| Compound | Space group | Theory | Polycrystalline shear wave velocity [km/s] | Elastic Debye temperature θD [K] |
|---|---|---|---|---|
| ordered Mg₀.₇₅Zn₀.₂₅GeO₃ | C2, monoclinic | SevenNet-l3i5 (machine-learned potential) | 3.621 | 533.4 |